Calculated properties

We ran optB88-vdW//r²SCAN+rVV10 on the reaction Ru(tmm)(CO)3 → Ru(tmm)(CO)2* + CO* (Ru(tmm)(CO)3 = tricarbonyl(trimethylenemethane)ruthenium) at a full inhibitor layer of 1-octanethiol (bound by OctSH → C8H17S* + ½ H2; 5.7 per nm²), less one molecule per cell, on bare (0001) face of ruthenium (A = 1.57 nm² per cell) (remark: not checked against measurements; the inhibitors move aside, over an unknown barrier; the reference layer relaxed to a lower form; the top may be a constrained point on the way into the layer) and found that its apparent activation energy relative to the separated reactants is 0.71 eV and its transition-state destabilization by the inhibitor (positive if raised), inhibited minus uninhibited surface at their respective best sites is 3.86 eV.

We ran optB88-vdW//r²SCAN+rVV10 on the reaction Hf(NO3)4 → Hf(NO3)3* + NO3* at a full inhibitor layer of (dimethylamino)trimethylsilane (bound by SiMe3(NMe2) + H* → SiC3H9* + C2H7N; 2.5 per nm²) on OH-terminated amorphous HfO2 (6.7 OH nm⁻²) (A = 1.19 nm² per cell) (remark: not checked against measurements; one patch of a glass that a learned potential made; the top may be a constrained point on the way into the layer; the top of the way in, as none of the reaction's own was located) and found that its apparent activation energy relative to the separated reactants is -0.26 eV and its transition-state destabilization by the inhibitor (positive if raised), inhibited minus uninhibited surface at their respective best sites is 1.85 eV.

When the reaction ZrCp(NMe2)3 → Zr(C5H5)(NMe2)2* + NMe2* (ZrCp(NMe2)3 = (cyclopentadienyl)tris(dimethylamido)zirconium) at a full inhibitor layer of (dimethylamino)trimethylsilane (bound by SiMe3(NMe2) → SiC5H14N* + ½ H2; 2.0 per nm²) on bare W(110) (1.48 nm² cell) is calculated with optB88-vdW//r²SCAN+rVV10 (remark: not checked against measurements; an unconfirmed saddle; the inhibitors move aside, over an unknown barrier), the apparent activation energy relative to the separated reactants is 1.95 eV, the activation barrier relative to the adsorbed state is 2.94 eV and the transition-state destabilization by the inhibitor (positive if raised), inhibited minus uninhibited surface at their respective best sites is 4.50 eV.

We ran rev-vdW-DF2//r²SCAN+rVV10 on the reaction MoO2Cl2 → MoO2Cl2* (between the inhibitors) at a full inhibitor layer of butylsilane (bound by SiH3(nBu) → SiC4H11* + ½ H2; 5.6 per nm²) on TiN (100), bare (A = 1.78 nm² per cell) (remark: not checked against measurements; the reference layer relaxed to a lower form; the top may be a constrained point on the way into the layer) and found that its apparent activation energy relative to the separated reactants is 2.95 eV and its activation barrier relative to the adsorbed state is 3.21 eV.